Aniline adsorbed on bare Co(0001) surface (0.84 nm² supercell) was studied in r2SCAN+rVV10, where its shortest adsorbate–surface C–Co distance (C of the adsorbate, Co of the surface) equals 2.02 Å, its shortest adsorbate–surface N–Co distance (N of the adsorbate, Co of the surface) equals 2.14 Å, its Δd/d0 of the molecule's most elongated C-C bond upon adsorption equals 4 % and its net Bader charge of the adsorbed molecule equals -0.48 e.